compound	space group	case	functional	remark	result
Al4Ga2P5Se	Cm	long dopant–dopant distance	WC	-	computed largest E_g near the Fermi energy 1.257 eV; computed occupied-unoccupied gap 0.000 eV
ZrSc5N6 (010) surface	C2/m	t_film = 9.5 Å	LDA	-	near-Fermi-level density of states (DOS, window half-width ≈ 0.2 eV) 0.199 states/eV per atom
Al5Co2Rh2Ru	Cm	Cd_Al defect (next to 6 Al, 3 Co, 4 Rh and 1 Ru), 1 out of 15	rVV10	doubtful: it includes the strain energy of another functional's geometry	substitution energy E_sub 2.61 eV
SrAs	P-6m2	neutral He_i defect, 32-atom supercell	PBEsol	-	near-Fermi-level density of states (DOS, window half-width ≈ 0.4 eV) 0.122 states/eV per atom
Zn3Cd3S5Se	P1	Li_Zn defect (site 1 of 3), 1 out of 6	r2SCAN	-	length of lattice vector a 3.943 Å; lattice parameter b 6.672 Å; lattice constant c 10.62 Å; average bond length at the dopant site (4 nearest neighbors) 2.469 Å; ΔV/V (per-atom volumes) -0.380 %
W3NbS3Se5	Pm	neutral v_Se defect (site 4 of 5), 24-atom supercell	rVV10	doubtful: the average over energy may be far from the value at the Fermi level itself, and can even change the other way	near-Fermi-level density of states (DOS, window half-width ≈ 0.4 eV) 0.218 states/eV per atom
Sn2BaTe3 (100) surface	C2/c	t_film = 14.0 Å	TPSS	-	VBM depth below vacuum 5.33 eV
Hf3WSc3N8	R-3m	-	r2SCAN	-	near-Fermi-level density of states (DOS, window half-width ≈ 0.4 eV) 0.288 states/eV per atom